Simulation summary

* ordered Cd0.75Hg0.25Te in Cm, -0.5% (010) biaxial strain: DFT-PBEsol energy relative to the unstrained cell 0.400 meV/atom, mean in-plane stress, positive in tension -0.304 GPa
* tungsten disulfide, isolated sheet, uniaxial ΔL/L0 = -1.5% along the in-plane direction orthogonal to a shortest lattice vector: DFT-PBEsol energy relative to the unstrained cell 2.980 meV/atom, uniaxial stress, positive in tension -2.201 N/m
* ordered In0.5Ga0.5AlO3 in R3, +1.6% uniaxial deformation along [0001]: SevenNet-l3i5 (machine-learned potential) energy relative to the unstrained cell 2.172 meV/atom, uniaxial stress, positive in tension 4.316 GPa
* rhombohedral perovskite rubidium germanium iodide, -3% (10-10) biaxial strain: DFT-PBEsol (remark: doubtful: the k-mesh, or the interpolation on it, may be too coarse) energy relative to the unstrained cell 8.360 meV/atom
* ordered Hf0.75Zr0.25O2 in Amm2, +1.6% [100] uniaxial strain, lateral dimensions fixed: optB88-vdW energy relative to the unstrained cell 3.169 meV/atom, uniaxial stress, positive in tension 5.700 GPa
* O3-NaScO2, +3% (0001) biaxial strain: CHGNet 0.3.0 (machine-learned potential) energy relative to the unstrained cell 14.65 meV/atom, mean in-plane stress, positive in tension 6.248 GPa
* TiSnSe4 in P3m1, +1.5% uniaxial deformation along [0001]: PBE+D3(BJ) energy relative to the unstrained cell 0.464 meV/atom, uniaxial stress, positive in tension 0.488 GPa
* PbGe in F-43m, -0.8% uniaxial deformation along [111]: PET-OMAD-S (machine-learned potential) energy relative to the unstrained cell 0.331 meV/atom, uniaxial stress, positive in tension -0.394 GPa
* ZrNbN2 in P-6m2, -1.5% (0001) biaxial strain: SevenNet-l3i5 (machine-learned potential) energy relative to the unstrained cell 8.757 meV/atom, mean in-plane stress, positive in tension -8.239 GPa
* CdSnO3 in C2/m, -2.4% biaxial strain in the (100) plane, other dimensions held: MACE-MPA-0 (machine-learned potential) energy relative to the unstrained cell 10.52 meV/atom, mean in-plane stress, positive in tension -5.453 GPa
* gamma-TiCu, -1% uniaxial deformation along [001]: EAM (force field) energy relative to the unstrained cell 0.162 meV/atom, uniaxial stress, positive in tension -0.461 GPa
* lanthanum oxyselenide in P-3m1, -3% (0001) biaxial strain: DFT-PBE energy relative to the unstrained cell 21.08 meV/atom, mean in-plane stress, positive in tension -5.590 GPa
* monoclinic rubidium molybdate, +3% uniaxial deformation along [100]: MACE-MPA-0 (machine-learned potential) energy relative to the unstrained cell 1.497 meV/atom, uniaxial stress, positive in tension 0.682 GPa
* bismuth selenide in Pnma, -3% (010) biaxial strain: PET-OMat-S+D3(BJ) (machine-learned potential) energy relative to the unstrained cell 10.95 meV/atom, mean in-plane stress, positive in tension -2.198 GPa
* CoPd in P3m1, -1.2% uniaxial deformation along [0001]: PET-OMat-S (machine-learned potential) energy relative to the unstrained cell 1.457 meV/atom, uniaxial stress, positive in tension -2.913 GPa
* MgSnCSe in R3m, -1.6% uniaxial deformation along [11-20]: DFT (LDA) energy relative to the unstrained cell 1.122 meV/atom, uniaxial stress, positive in tension -1.080 GPa
* HfNbO4 in Pmmn, +1.5% biaxial strain in the (001) plane: r2SCAN+rVV10 energy relative to the unstrained cell 9.170 meV/atom, mean in-plane stress, positive in tension 8.887 GPa
* ordered ZnSn0.5Ge0.5O3 in R3, +1.5% (10-10) biaxial strain: MACE-MPA-0+D3(BJ) (machine-learned potential) energy relative to the unstrained cell 4.639 meV/atom, mean in-plane stress, positive in tension 4.605 GPa
* TaMo3As4 in P-6m2, +2% uniaxial deformation along [0001]: PET-MAD-S 1.6 (machine-learned potential) energy relative to the unstrained cell 7.143 meV/atom, uniaxial stress, positive in tension 7.016 GPa
* W2MoSi6 in C222, +4.5% [100] uniaxial strain, lateral dimensions fixed: DFT-PBEsol energy relative to the unstrained cell 33.11 meV/atom, uniaxial stress, positive in tension 16.73 GPa
* soda niter (sodium nitrate), -1% (0001) biaxial strain: PET-MAD-S 1.6 (machine-learned potential) energy relative to the unstrained cell 0.554 meV/atom, mean in-plane stress, positive in tension -0.747 GPa
* gallium arsenide, +4.5% shear deformation between [110] and [001]: MACE-MPA-0 (machine-learned potential) energy relative to the unstrained cell 6.829 meV/atom, shear stress 2.053 GPa
* Ba3Si6N4O9 in P3, -1.5% (0001) biaxial strain: DFT-PBEsol energy relative to the unstrained cell 4.717 meV/atom, mean in-plane stress, positive in tension -3.367 GPa
* InGaSe2, sheet, +2.25% biaxial strain in its plane: LAK energy relative to the unstrained cell 7.973 meV/atom, mean in-plane stress, positive in tension 1.623 N/m